First-principles data

Within PET-OMAD-S (machine-learned potential), Li2MgHgAs2 (P-4m2) is found to have a bulk modulus of 51 GPa. Within PET-OMat-S (machine-learned potential), HfMo2C2N (P3m1) (remark: doubtful: the cell is unstable against strain in DFT) is found to have a bulk modulus of 229 GPa. Within PET-OMAD-S (machine-learned potential), SrAl₂Bi₂ (P6₃/mmc, no. 194) is found to have a bulk modulus of 38 GPa. Within rev-vdW-DF2, AsTeBr (P6₃mc, no. 186) is found to have a bulk modulus of 27 GPa.